Computed values

Calculations on trigonal Zr3S2Te4 (space group P3m1) with r2SCAN+D3(BJ) yield a ΔEf of -1.32 eV/atom.
With MS-B86bl, we obtain for orthorhombic HfPtO4 (space group Cmmm) a ΔEf of -1.84 eV/atom.
Calculations on CaZn (space group Pm-3m) with GGA-PBEsol yield a ΔEf of -0.19 eV/atom.
With GGA-PBEsol, we obtain for orthorhombic Nb2W2CN2 (space group Imm2) a ΔEf of -0.56 eV/atom.
Calculations on tetragonal Be2GeSiBi4 (space group I-4) with GGA-PBEsol yield a ΔEf of 0.28 eV/atom.
Calculations on monoclinic Ge2Si7C3 (space group Cm) with optB88-vdW (remark: doubtful: it includes the strain energy of another functional's geometry) yield a ΔEf of 0.27 eV/atom.
With GGA-PBEsol, we obtain for tetragonal Ca2Cu3AlPb4 (space group P-4m2) a ΔEf of -0.13 eV/atom.
Calculations on orthorhombic Ca4ZnCu5Al2 (space group Amm2) with HSE (remark: doubtful: it includes the strain energy of another functional's geometry) yield a ΔEf of -0.19 eV/atom.
Calculations on trigonal CaTlO6I (space group P312) with MACE-MPA-0 (machine-learned potential) yield a ΔEf of -1.26 eV/atom.
With OFR2, we obtain for Ti4RuNiAl6 (space group Imm2) (remark: doubtful: it includes the strain energy of another functional's geometry) a ΔEf of -0.47 eV/atom.
With MACE-MPA-0 (machine-learned potential), we obtain for tetragonal NaGaGeSe4 (space group I-4) a ΔEf of -0.63 eV/atom.
With optB86b-vdW, we obtain for tetragonal Fe4Ir2GaGe (space group P-4m2) (remark: doubtful: it includes the strain energy of another functional's geometry) a ΔEf of -0.16 eV/atom.
Calculations on TaPtNi2 (space group P4/mmm) with r²SCAN yield a ΔEf of -0.37 eV/atom.
With MACE-MPA-0 (machine-learned potential), we obtain for rhombohedral VPt2Al4 (space group R-3m) (remark: not the ground state) a ΔEf of -0.83 eV/atom.
Calculations on orthorhombic LaTiNi (space group Pnma) with optB88-vdW (remark: doubtful: it includes the strain energy of another functional's geometry) yield a ΔEf of -0.19 eV/atom.
With r²SCAN, we obtain for trigonal TlNiInF6 (space group P312) a ΔEf of -2.43 eV/atom.
With BEEF-vdW, we obtain for monoclinic Cs2PbGe2Te4 (space group C2/m) (remark: doubtful: it includes the strain energy of another functional's geometry) a ΔEf of -0.53 eV/atom.
With AM05, we obtain for tetragonal LiTlTe2 (space group I-42d) (remark: doubtful: it includes the strain energy of another functional's geometry) a ΔEf of -0.41 eV/atom.
With GGA-PBEsol, we obtain for rhombohedral KBiZr2O6 (space group R3) a ΔEf of -2.69 eV/atom.
With MS1, we obtain for GdInS2 (space group R-3m) (remark: doubtful: it includes the strain energy of another functional's geometry) a ΔEf of -1.40 eV/atom.
Calculations on orthorhombic MnAg5 (space group Amm2) with PET-OMat-S (machine-learned potential) (remark: not the ground state) yield a ΔEf of 0.10 eV/atom.
Calculations on monoclinic Rb2KNaCu2P2 (space group Pm) with GGA-PBEsol yield a ΔEf of -0.28 eV/atom.
With HSE, we obtain for orthorhombic Mn2CoNi4 (space group Imm2) (remark: doubtful: it includes the strain energy of another functional's geometry) a ΔEf of 0.05 eV/atom.
Calculations on Cd2LaNi (space group Cmcm) with PET-OMat-S (machine-learned potential) yield a ΔEf of -0.35 eV/atom.